{"formula": "the gas-phase ligand exchange RuCl4 + SiH2Cl2 → RuHCl3 + SiHCl3", "xc": "transition-state theory with Eckart tunneling on r2SCAN-D4//ωB97X-D3(BJ)", "remark": "not checked against measurements; a ground state's spin is unsure", "log10 rate constant (cm3 molecule-1 s-1, 100 °C, high-P limit)": -23.8, "log10 rate constant (cm3 molecule-1 s-1, 200 °C, high-P limit)": -22.0, "log10 rate constant (cm3 molecule-1 s-1, 300 °C, high-P limit)": -20.8, "log10 rate constant (cm3 molecule-1 s-1, 400 °C, high-P limit)": -19.9}
{"formula": "the gas-phase protolysis Ru(C2H5)Cp(CO)2 + PH3 → Ru(C2H5)(PH2)(CO)2 + CpH", "xc": "transition-state theory with Eckart tunneling on PBE0-D3(BJ)//ωB97X-D3(BJ)", "remark": "the same calculation in ωB97M-V missed its lab check on rates", "log10 rate constant (cm3 molecule-1 s-1, 100 °C, high-P limit)": -30.2, "log10 rate constant (cm3 molecule-1 s-1, 200 °C, high-P limit)": -26.6, "log10 rate constant (cm3 molecule-1 s-1, 300 °C, high-P limit)": -24.3, "log10 rate constant (cm3 molecule-1 s-1, 400 °C, high-P limit)": -22.7}
{"formula": "gas-phase protolysis Ta((CH3)3CN)(N(CH3)2)3 + CH3OH → Ta((CH3)3CN)(N(CH3)2)2(CH3O) + HN(CH3)2", "xc": "transition-state theory with Eckart tunneling on PW6B95-D3(BJ)//ωB97X-D3(BJ)", "remark": "the same calculation in ωB97M-V missed its lab check on rates; overstated, as the saddle lies below the reactants", "log10 rate constant (cm3 molecule-1 s-1, 100 °C, high-P limit)": -13.1, "log10 rate constant (cm3 molecule-1 s-1, 200 °C, high-P limit)": -13.5, "log10 rate constant (cm3 molecule-1 s-1, 300 °C, high-P limit)": -13.7, "log10 rate constant (cm3 molecule-1 s-1, 400 °C, high-P limit)": -13.8}
{"formula": "gas-phase silylation Pt(MeCp)(CH3)3 + SiHCl3 → Pt(SiCl3)(MeCp)(CH3)2 + CH4", "xc": "transition-state theory with Eckart tunneling on ωB97M-V//ωB97X-D3(BJ)", "remark": "not checked against measurements; part of the path wasn't followed, so the barrier may be higher", "log10 rate constant (cm3 molecule-1 s-1, 100 °C, high-P limit)": -34.3, "log10 rate constant (cm3 molecule-1 s-1, 200 °C, high-P limit)": -30.4, "log10 rate constant (cm3 molecule-1 s-1, 300 °C, high-P limit)": -27.7, "log10 rate constant (cm3 molecule-1 s-1, 400 °C, high-P limit)": -25.8}
{"formula": "protolysis reaction Ti(CH3)Cl3(g) + (CH3)3CNH2(g) → Ti((CH3)3CNH)(CH3)Cl2(g) + HCl(g)", "xc": "transition-state theory with Eckart tunneling on PW6B95-D3(BJ)//ωB97X-D3(BJ)", "remark": "the same calculation in ωB97M-V missed its lab check on rates", "log10 rate constant (cm3 molecule-1 s-1, 100 °C, high-P limit)": -23.1, "log10 rate constant (cm3 molecule-1 s-1, 200 °C, high-P limit)": -21.5, "log10 rate constant (cm3 molecule-1 s-1, 300 °C, high-P limit)": -20.4, "log10 rate constant (cm3 molecule-1 s-1, 400 °C, high-P limit)": -19.6}
{"formula": "the gas-phase protolysis MoH2(EtCp)2 + CH3OH → MoH(CH3O)(EtCp)2 + H2", "xc": "transition-state theory with Eckart tunneling on PW6B95-D3(BJ)//ωB97X-D3(BJ)", "remark": "the same calculation in ωB97M-V missed its lab check on rates", "log10 rate constant (cm3 molecule-1 s-1, 100 °C, high-P limit)": -44.7, "log10 rate constant (cm3 molecule-1 s-1, 200 °C, high-P limit)": -38.4, "log10 rate constant (cm3 molecule-1 s-1, 300 °C, high-P limit)": -34.2, "log10 rate constant (cm3 molecule-1 s-1, 400 °C, high-P limit)": -31.3}
{"formula": "the gas-phase silylation Sn(N(CH3)2)4 + Si2H6 → Sn(N(CH3)2)3(SiH3) + SiH3N(CH3)2", "xc": "transition-state theory with Eckart tunneling on PW6B95-D3(BJ)//ωB97X-D3(BJ)", "remark": "not checked against measurements", "log10 rate constant (cm3 molecule-1 s-1, 100 °C, high-P limit)": -25.8, "log10 rate constant (cm3 molecule-1 s-1, 200 °C, high-P limit)": -23.7, "log10 rate constant (cm3 molecule-1 s-1, 300 °C, high-P limit)": -22.3, "log10 rate constant (cm3 molecule-1 s-1, 400 °C, high-P limit)": -21.2}
{"formula": "the gas-phase protolysis SiH2I2 + PH3 → PH2SiHI2 + H2", "xc": "transition-state theory with Eckart tunneling on CCSD(T)//ωB97X-D3(BJ)", "remark": "the same calculation in ωB97M-V missed its lab check on rates; its basis overbinds saddles with such heavy atoms, so the barrier is probably too low", "log10 rate constant (cm3 molecule-1 s-1, 100 °C, high-P limit)": -45.0, "log10 rate constant (cm3 molecule-1 s-1, 200 °C, high-P limit)": -38.6, "log10 rate constant (cm3 molecule-1 s-1, 300 °C, high-P limit)": -34.3, "log10 rate constant (cm3 molecule-1 s-1, 400 °C, high-P limit)": -31.1}
{"formula": "gas-phase ligand exchange Ir(CH2CHCHCH2)Cp + AlCl3 → Ir(CH2CHCHCH2)Cl + AlCpCl2", "xc": "transition-state theory with Eckart tunneling on r2SCAN-D4//ωB97X-D3(BJ)", "remark": "not checked against measurements; in ωB97M-V at 300 °C it's limited by the products' separation, so only an upper bound; the pair may be trapped as a complex", "log10 rate constant (cm3 molecule-1 s-1, 100 °C, high-P limit)": -28.0, "log10 rate constant (cm3 molecule-1 s-1, 200 °C, high-P limit)": -23.7, "log10 rate constant (cm3 molecule-1 s-1, 300 °C, high-P limit)": -20.9, "log10 rate constant (cm3 molecule-1 s-1, 400 °C, high-P limit)": -18.9}
{"formula": "Rh(Me-amd)(CO)2 + CH3CH2I → Rh(Me-amd)(C2H5)I(CO)2 oxidative addition in the gas phase", "case": "Me-amd: N,N'-dimethylacetamidinate", "xc": "transition-state theory with Eckart tunneling on PW6B95-D3(BJ)//ωB97X-D3(BJ)", "remark": "the same calculation in ωB97M-V missed its lab check on rates; may be far slower at low pressure; backside and radical paths weren't searched", "log10 rate constant (cm3 molecule-1 s-1, 100 °C, high-P limit)": -36.7, "log10 rate constant (cm3 molecule-1 s-1, 200 °C, high-P limit)": -32.3, "log10 rate constant (cm3 molecule-1 s-1, 300 °C, high-P limit)": -29.3, "log10 rate constant (cm3 molecule-1 s-1, 400 °C, high-P limit)": -27.2}
{"formula": "gas-phase transfer of the ethyl ligand from CpRu(CO)2Et to BCl3, yielding CpRu(CO)2Cl and BCl2CH2CH3", "xc": "transition-state theory with Eckart tunneling on ωB97M-V//ωB97X-D3(BJ)", "remark": "not checked against measurements", "log10 rate constant (cm3 molecule-1 s-1, 100 °C, high-P limit)": -20.0, "log10 rate constant (cm3 molecule-1 s-1, 200 °C, high-P limit)": -19.1, "log10 rate constant (cm3 molecule-1 s-1, 300 °C, high-P limit)": -18.4, "log10 rate constant (cm3 molecule-1 s-1, 400 °C, high-P limit)": -17.9}
{"formula": "the gas-phase reaction CoCp(CO)2 + Si(OCH3)(OSiH3)3 → Co(CH3O)(CO)2 + Si(OSiH3)3(cyclo[CHCHCHCHCH])", "case": "second reactant: a molecular model of a methoxy group; surface modeled: silica", "xc": "transition-state theory with Eckart tunneling on PBE0-D3(BJ)//ωB97X-D3(BJ)", "remark": "not checked against measurements; a lower saddle may exist; needs a change of spin, so may be far slower; another path, which needs no crossing of spins, may set the rate", "common logarithm of the limiting high-pressure second-order rate constant in cm³/(molecule·s) at 100 °C via the triplet pathway": -39.0, "common logarithm of the limiting high-pressure second-order rate constant in cm³/(molecule·s) at 200 °C via the triplet pathway": -34.2, "common logarithm of the limiting high-pressure second-order rate constant in cm³/(molecule·s) at 300 °C via the triplet pathway": -31.1, "common logarithm of the limiting high-pressure second-order rate constant in cm³/(molecule·s) at 400 °C via the triplet pathway": -28.9}
{"formula": "the gas-phase abstraction Al(CH3CH(CH3)O)(CH3)2 + NH2 → Al(CH3CH(CH2)O)(CH3)2 + NH3", "xc": "transition-state theory with Eckart tunneling on ωB97M-V//ωB97X-D3(BJ)", "remark": "overstated, as the saddle lies below the reactants", "log10 rate constant (cm3 molecule-1 s-1, 100 °C, high-P limit)": -9.3, "log10 rate constant (cm3 molecule-1 s-1, 200 °C, high-P limit)": -10.0, "log10 rate constant (cm3 molecule-1 s-1, 300 °C, high-P limit)": -10.7, "log10 rate constant (cm3 molecule-1 s-1, 400 °C, high-P limit)": -11.2}
{"formula": "gas-phase reaction Hf(N(CH3)2)3Cp + cyclo[CH2SiH2CH2SiH2] → Hf(CH2SiH2CH2SiH2(cyclo[CHCHCHCHCH]))(N(CH3)2)3", "case": "second reactant: a molecular model of a carbosilane ring of two Si; surface modeled: a low-k organosilicate", "xc": "transition-state theory with Eckart tunneling on PW6B95-D3(BJ)//ωB97X-D3(BJ)", "remark": "not checked against measurements; another of the model's groups binds in the highest saddle, which may lie too low", "log10 rate constant (cm3 molecule-1 s-1, 100 °C, high-P limit)": -41.6, "log10 rate constant (cm3 molecule-1 s-1, 200 °C, high-P limit)": -36.1, "log10 rate constant (cm3 molecule-1 s-1, 300 °C, high-P limit)": -32.6, "log10 rate constant (cm3 molecule-1 s-1, 400 °C, high-P limit)": -30.0}
{"formula": "formation of RhHBrCl3 from RhCl3 and HBr by gas-phase oxidative addition", "xc": "transition-state theory with Eckart tunneling on ωB97M-V//ωB97X-D3(BJ)", "remark": "this method missed its lab check on rates; a ground state's spin is unsure; needs a change of spin, so may be far slower; may be far slower at low pressure; a path in another spin may be far faster", "common logarithm of the limiting high-pressure second-order rate constant in cm³/(molecule·s) at 100 °C via the triplet pathway": -24.0, "common logarithm of the limiting high-pressure second-order rate constant in cm³/(molecule·s) at 200 °C via the triplet pathway": -21.5, "common logarithm of the limiting high-pressure second-order rate constant in cm³/(molecule·s) at 300 °C via the triplet pathway": -19.9, "common logarithm of the limiting high-pressure second-order rate constant in cm³/(molecule·s) at 400 °C via the triplet pathway": -18.7}
{"formula": "abstraction reaction IrH(PF3)4 + CH3 → Ir(PF3)4 + CH4 in the gas phase", "xc": "transition-state theory with Eckart tunneling on PBE0-D3(BJ)//ωB97X-D3(BJ)", "remark": "not checked against measurements; overstated, as the saddle lies below the reactants; strong spin-orbit coupling is left out", "log10 rate constant (cm3 molecule-1 s-1, 100 °C, high-P limit)": -12.2, "log10 rate constant (cm3 molecule-1 s-1, 200 °C, high-P limit)": -12.4, "log10 rate constant (cm3 molecule-1 s-1, 300 °C, high-P limit)": -12.5, "log10 rate constant (cm3 molecule-1 s-1, 400 °C, high-P limit)": -12.6}
{"formula": "the gas-phase ligand exchange HfH(CH3O)3 + SiH4 → HfH2(CH3O)2 + SiH3OCH3", "xc": "transition-state theory with Eckart tunneling on CCSD(T)//ωB97X-D3(BJ)", "remark": "not checked against measurements; its basis overbinds saddles with such heavy atoms, so the barrier is probably too low", "log10 rate constant (cm3 molecule-1 s-1, 100 °C, high-P limit)": -22.3, "log10 rate constant (cm3 molecule-1 s-1, 200 °C, high-P limit)": -19.2, "log10 rate constant (cm3 molecule-1 s-1, 300 °C, high-P limit)": -17.9, "log10 rate constant (cm3 molecule-1 s-1, 400 °C, high-P limit)": -17.1}
{"formula": "formation of PtH(PH2)Cl2(CO)2 from PtCl2(CO)2 and PH3 by gas-phase oxidative addition", "xc": "transition-state theory with Eckart tunneling on r2SCAN-D4//ωB97X-D3(BJ)", "remark": "the same calculation in ωB97M-V missed its lab check on rates; may be far slower at low pressure", "log10 rate constant (cm3 molecule-1 s-1, 100 °C, high-P limit)": -31.8, "log10 rate constant (cm3 molecule-1 s-1, 200 °C, high-P limit)": -27.9, "log10 rate constant (cm3 molecule-1 s-1, 300 °C, high-P limit)": -25.3, "log10 rate constant (cm3 molecule-1 s-1, 400 °C, high-P limit)": -23.4}
{"formula": "gas-phase protolysis RuCp2 + CH3C(O)OH → Ru(CH3C(O)O)Cp + CpH", "xc": "transition-state theory with Eckart tunneling on r2SCAN-D4//ωB97X-D3(BJ)", "remark": "the same calculation in ωB97M-V missed its lab check on rates", "log10 rate constant (cm3 molecule-1 s-1, 100 °C, high-P limit)": -38.9, "log10 rate constant (cm3 molecule-1 s-1, 200 °C, high-P limit)": -33.6, "log10 rate constant (cm3 molecule-1 s-1, 300 °C, high-P limit)": -30.2, "log10 rate constant (cm3 molecule-1 s-1, 400 °C, high-P limit)": -27.7}
{"formula": "gas-phase ligand-exchange reaction BCl2CH3 + Al(CH3)3 → BCl(CH3)2 + Al(CH3)2Cl", "xc": "transition-state theory with Eckart tunneling on PBE0-D3(BJ)//ωB97X-D3(BJ)", "remark": "not checked against measurements; overstated, as the saddle lies below the reactants", "log10 rate constant (cm3 molecule-1 s-1, 100 °C, high-P limit)": -14.2, "log10 rate constant (cm3 molecule-1 s-1, 200 °C, high-P limit)": -14.3, "log10 rate constant (cm3 molecule-1 s-1, 300 °C, high-P limit)": -14.3, "log10 rate constant (cm3 molecule-1 s-1, 400 °C, high-P limit)": -14.3}
{"formula": "gas-phase abstraction Rh(EtCp)(cod) + CH3 → Rh(cyclo[C(CH2CH2)CHCHCHCH])(cod) + CH4", "case": "cod: 1,5-cyclooctadiene", "xc": "transition-state theory with Eckart tunneling on r2SCAN-D4//ωB97X-D3(BJ)", "remark": "not checked against measurements", "log10 rate constant (cm3 molecule-1 s-1, 100 °C, high-P limit)": -18.6, "log10 rate constant (cm3 molecule-1 s-1, 200 °C, high-P limit)": -17.7, "log10 rate constant (cm3 molecule-1 s-1, 300 °C, high-P limit)": -17.0, "log10 rate constant (cm3 molecule-1 s-1, 400 °C, high-P limit)": -16.5}
{"formula": "formation of Rh(CO)4 and OH from RhH(CO)4 and a free O atom via gas-phase abstraction", "xc": "transition-state theory with Eckart tunneling on CCSD(T)//ωB97X-D3(BJ)", "remark": "not checked against measurements; a lower saddle may exist; overstated, as the saddle lies below the reactants; its basis overbinds saddles with such heavy atoms, so the barrier is probably too low", "log10 rate constant (cm3 molecule-1 s-1, 100 °C, high-P limit)": -11.3, "log10 rate constant (cm3 molecule-1 s-1, 200 °C, high-P limit)": -11.3, "log10 rate constant (cm3 molecule-1 s-1, 300 °C, high-P limit)": -11.2, "log10 rate constant (cm3 molecule-1 s-1, 400 °C, high-P limit)": -11.2}
{"formula": "gas-phase ligand exchange Pt(acac)2 + SiH(CH3)3 → PtH(acac) + Si(CH3)3(OC(CH3)(CHC(CH3)(O)))", "case": "acac: acetylacetonate", "xc": "transition-state theory with Eckart tunneling on ωB97M-V//ωB97X-D3(BJ)", "remark": "not checked against measurements", "log10 rate constant (cm3 molecule-1 s-1, 100 °C, high-P limit)": -28.0, "log10 rate constant (cm3 molecule-1 s-1, 200 °C, high-P limit)": -25.0, "log10 rate constant (cm3 molecule-1 s-1, 300 °C, high-P limit)": -23.1, "log10 rate constant (cm3 molecule-1 s-1, 400 °C, high-P limit)": -21.7}
{"formula": "gas-phase oxidative addition of H2S to Rh(acac) giving RhH(acac)(SH)", "case": "acac: acetylacetonate", "xc": "transition-state theory with Eckart tunneling on ωB97M-V//ωB97X-D3(BJ)", "remark": "this method missed its lab check on rates; in ωB97M-V at 300 °C it's limited by collisions, so only an upper bound; a ground state's spin is unsure; needs a change of spin, so may be far slower; overstated, as the saddle lies below the reactants; may be far slower at low pressure", "decadic logarithm of the infinite-pressure rate coefficient in cm³ s⁻¹ molecule⁻¹ for the singlet route at 100 °C": -9.4, "decadic logarithm of the infinite-pressure rate coefficient in cm³ s⁻¹ molecule⁻¹ for the singlet route at 200 °C": -9.3, "decadic logarithm of the infinite-pressure rate coefficient in cm³ s⁻¹ molecule⁻¹ for the singlet route at 300 °C": -9.3, "decadic logarithm of the infinite-pressure rate coefficient in cm³ s⁻¹ molecule⁻¹ for the singlet route at 400 °C": -9.3}